When the band of the Si-O stretch of OH bonded to Si (mixed with the bend of OH bonded to Si; motion of the slab's own bonds; the higher in wavenumber of 2 such; one mode per cell) at the reacting site before the step O-SiHCl2* + H2O → O-SiHCl(OH)* + HCl (earlier: SiHCl3 binds at O-H and loses Cl as HCl) on a-SiO2 with 4.1 surface OH sites per nm² (1.5 nm² supercell) is calculated with r2SCAN+rVV10 (remark: not checked against measurements; one small patch, and a learned potential made the glass), the infrared intensity (per cell, field normal to the surface) is 0.5 km/mol.